{"formula": "zinc-blende BP", "sg": "F-43m, cubic", "case": "carriers: holes", "xc": "a model fitted to full electron-phonon transport (PBEsol, on bands fitted to HSE06's, with spin-orbit coupling)", "highest direction-averaged hole power factor (PF), modeled by a fit to full matrix elements [μW/(cm K²)]": 120.0}
{"formula": "4H-PbI2", "case": "carriers: holes", "xc": "a model fitted to full electron-phonon transport (PBEsol, on bands fitted to HSE06's, with spin-orbit coupling)", "highest direction-averaged hole power factor (PF), modeled by a fit to full matrix elements [μW/(cm K²)]": 2.5}
{"formula": "rhombohedral NaBiSe2", "sg": "R-3m, rhombohedral", "case": "carriers: holes", "xc": "a model fitted to full electron-phonon transport (PBEsol, on bands fitted to HSE06's, with spin-orbit coupling)", "highest direction-averaged hole power factor (PF), modeled by a fit to full matrix elements [μW/(cm K²)]": 15}